Calculated properties

Task: estimate the HSE06 result for the iron interstitial in baddeleyite-type hafnium dioxide (charge 0, spin 1, about C1 symmetry, nucleus: Hf with 7 O at 2.09 to 2.25 Å and 1 Fe at 2.62 Å, 2.62 Å from the atom with the most spin) (remark: hardly checked against measurements for such a metal; the orbital term is left out, and may be large; the isotropic part lacks core polarization).
Answer: isotropic hyperfine coupling constant of ¹⁷⁷Hf -10.9 MHz and ¹⁷⁷Hf anisotropic hyperfine parameter b (A∥ = a + 2b) -1.20 MHz